{"compound": "4H-silicon carbide", "space_group": "P6_3mc, No. 186", "system": "ruthenium at an interstitial site, 4H polytype, charge +2, atom: Ru with 6 Si at 2.16 to 2.65 Å and 6 C at 2.19 to 2.22 Å, part of the defect", "method": "HSE06 ΔSCF on r2SCAN geometries", "remark": "such values missed their lab check, which had only other elements", "Ru 3d core-level shift with respect to Ru_Si in the 0 charge state [eV]": 1.62}